* Ag1 Au1 K4 Sb2 (No. 12): DFT (PBEsol) unit-cell parameter a 8.050 Å, lattice parameter b 10.43 Å, cell parameter along the c axis 6.266 Å, D_calc 4.449 g cm⁻³, average nearest-neighbor distance 3.098 Å, lattice angle β of the conventional cell 90.56 deg